{"formula": "Ca2O2F2", "sg": "#194", "xc": "the Bethe-Salpeter equation for an X-ray absorption spectrum (on r2SCAN's bands)", "BSE-calculated cross-section σ at the first peak of the oxygen K-edge NEXAFS spectrum [Mb]": 5.54}
{"formula": "CaO2", "sg": "#139", "xc": "the Bethe-Salpeter equation for an X-ray absorption spectrum (on r2SCAN's bands)", "BSE-calculated cross-section σ at the first peak of the oxygen K-edge NEXAFS spectrum [Mb]": 5.61}
{"formula": "CuCON2BF4", "sg": "#8", "xc": "the Bethe-Salpeter equation for an X-ray absorption spectrum (on r2SCAN's bands)", "BSE-calculated cross-section σ at the first peak of the oxygen K-edge NEXAFS spectrum [Mb]": 7.21}
{"formula": "(OF2)(CF4)", "sg": "Cm", "xc": "the Bethe-Salpeter equation for an X-ray absorption spectrum (on r2SCAN's bands)", "BSE-calculated cross-section σ at the first peak of the oxygen K-edge NEXAFS spectrum [Mb]": 10.4}